Computed values

## IrSbS in No. 31
LAK results
hole mass (harmonic mean over directions): 0.475 m_e

## GeSeS in No. 24
PW91 results
remark: doubtful
hole mass (harmonic mean over directions): 1.279 m_e

## MgCdZn2SeTe3 in No. 6
LDA results
hole mass (harmonic mean over directions): 0.456 m_e

## cubic AlP
WC results
hole mass (harmonic mean over directions): 0.335 m_e

## 2H-MoTe2 in No. 194, isolated sheet, 2 layers
LDA results
remark: doubtful
hole mass (harmonic mean over directions): 7.425 m_e

## GaAl5Sb3As3 in No. 6
PBE results
hole mass (harmonic mean over directions): 0.170 m_e

## Sb2Se3 in No. 62, isolated sheet, 1 layer
LDA results
hole mass (harmonic mean over directions): 0.584 m_e

## Hg4ZnCdTe6 in No. 5
RPBE results
remark: doubtful
hole mass (harmonic mean over directions): 0.515 m_e

## CsKGe2I6 in No. 160
mBJ results
hole mass (harmonic mean over directions): 0.205 m_e

## KNa2Nb3S9 in P3m1
PBE results
hole mass (harmonic mean over directions): 0.688 m_e

## PbZnS2 in R3m
GLLB-SC results
hole mass (harmonic mean over directions): 0.749 m_e

## ordered Cs0.875K0.125F in No. 225
r2SCAN results
remark: doubtful
hole mass (harmonic mean over directions): 1.911 m_e

## K4PtPd in R-3m
r2SCAN+rVV10+SOC results
hole mass (harmonic mean over directions): 1.579 m_e

## calcite CaCO3 in No. 167
PBE+D3 results
hole mass (harmonic mean over directions): 2.594 m_e

## spinel Y2CdSe4 in No. 227
r2SCAN+rVV10 results
hole mass (harmonic mean over directions): 0.414 m_e

## In4Te3S in Pm
RPBE results
remark: doubtful: the gap is so narrow that the bands may be inverted
hole mass (harmonic mean over directions): 0.205 m_e

## MgSn3O4 in No. 25
PBE+D3(BJ) results
hole mass (harmonic mean over directions): 0.650 m_e

## Ga4TeSeS2 in No. 6
LDA results
remark: doubtful: it relaxed to a cell whose proportions differ from the given one's by over 8%
hole mass (harmonic mean over directions): 0.531 m_e
shear modulus (Hill average): 10.62 GPa
Young's modulus (Hill average): 28.25 GPa
highest zone-centre vibration of the computed cell: 371.9 cm⁻¹
Poisson's ratio (Hill average): 0.330
longitudinal speed of sound in a polycrystal: 3.005 km/s

## HfZr2SnS8 in No. 8, isolated sheet, 2 layers
r2SCAN+D3(BJ) results
remark: doubtful: differences from other cells or methods may come from unequal k-meshes, smearings or other settings
hole mass (harmonic mean over directions): 0.379 m_e

## Al2In2P2AsSb in No. 25
r2SCAN+D3(BJ)-ATM results
hole mass (harmonic mean over directions): 0.207 m_e
shear modulus (Hill average): 35.79 GPa
Young's modulus (Hill average): 91.48 GPa
highest zone-centre vibration of the computed cell: 389.1 cm⁻¹
Poisson's ratio (Hill average): 0.278
Vickers hardness (empirical estimate): 5.404 GPa

## Sc2Ge2Se3S2 in No. 164
LDA results
hole mass (harmonic mean over directions): 0.721 m_e

## NaLiI6O16 in No. 81
r2SCAN results
remark: doubtful
hole mass (harmonic mean over directions): 2.928 m_e

## GaAlS3 in No. 12
PW91 results
remark: doubtful
hole mass (harmonic mean over directions): 0.968 m_e

## Y3ScGaInN6 in Cm
TPSS results
hole mass (harmonic mean over directions): 0.404 m_e